Calculated properties

| crystal | symmetry | case | theory | calculated E_gap [eV] |
|---|---|---|---|---|
| VTlH | P21/m, no. 11 | NSP calculation | r²SCAN | 0.00 |
| Ti3MoN5 | Cm, no. 8 | - | r²SCAN | 0.00 |
| Na4PbO4 | Cmcm, no. 63 | - | HSE06 | 2.88 |
| C5H5N3S3 | C2/c, no. 15 | - | HSE06+D3 | 3.14 |
| NiPd3S | R-3c, no. 167 | - | r²SCAN | 0.00 |
| NaCaAs | F-43m, no. 216 | - | HSE06 | 2.28 |
| Na2HfS3 | C2/c, no. 15 | - | r²SCANh | 3.12 |
| MgMoCo | Pnma | - | r²SCAN | 0.00 |
| Hg3CdO4 | R-3m, no. 166 | - | HSE06 | 0.90 |
| Li2TiF6 | P42/mnm | - | GW (G0W0@r²SCAN) | 9.03 |
| Ba5Ta2W2O13 | Cmcm | - | HSE06 | 0.61 |
| TiNiSn | P63mc, no. 186 | - | r²SCAN | 0.10 |
| K4CdAsP | I4mm, no. 107 | - | HSE06 | 0.85 |
| Rb12GaGe4NbS18 | Cm, no. 8 | - | r²SCAN+rVV10 | 0.94 |
| Ag2PtZrO5 | P4/mcc, no. 124 | - | r²SCAN | 0.00 |
| Rb6Co2O7 | P21/c | - | HSE06 | 3.21 |
| CdIn4C4H10F12 | R3m, no. 160 | - | HSE06 | 1.19 |
| Zn4PF5 | P-4m2, no. 115 | - | r²SCAN+rVV10 | 1.01 |
| LaScHfO5 | Cc | - | r²SCAN | 3.13 |
| Ga2Ge | Pmna | no spin | r²SCAN | 0.00 |
| CuFeO2F | P4/nmm, no. 129 | - | r²SCAN+U | 0.70 |
| TaNb2N5 | Cmcm, no. 63 | - | r²SCANh | 1.77 |
| YRhTiO5 | Pbam | - | r²SCAN | 1.46 |
| YPaO4 | I41/amd, no. 141 | - | r²SCAN | 3.22 |